1. CuAu2BiSe4 [I-42m]: r2SCAN meta-GGA (remark: doubtful: the cell and its end members may not have kept one structure) energy of mixing from Cu3BiSe4 and Au3BiSe4 in the I-42m structure 1.097 meV/atom